Simulation summary

1. MgNi3B in Pm-3m, cubic: LAK enthalpy of formation -0.15 eV/atom